{"compound": "CuMo", "space_group": "P4/nmm", "method": "DFT-LDA", "density of states within about 0.2 eV of the Fermi level [states/eV per atom]": 0.561, "mean Fermi velocity [10⁵ m/s]": 4.134}